Simulation summary

* CrBaF6 (C2/m), (11-1) slab, 2 F termination above BaCrF2, from the bulk band edges: HSE06 hybrid DFT electron affinity (EA) 6.5 eV
* AlInAs2 (R3m), excess electron self-trapped as a small polaron: r²SCAN+rVV10 (remark: no self-trapped carrier was found) polaron self-trapping energy 0.00 eV
* BaMg(CO3)2 (R-3), Li on Mg's site, in the growth that favours it most: r²SCAN with HSE06 band edges (remark: further charges may be stable) energy of defect formation with the Fermi level at the gap centre -0.63 eV
* AlGaCu2Te4 (I-4), Ga antisite on the Cu site, crystallographic site 2a located at 0, 0, 0: r²SCAN+rVV10 with HSE06 band edges (remark: further charges may be stable) (0/2+) charge transition level above the VBM 0.70 eV, (0/2+) charge transition level below the CBM 0.89 eV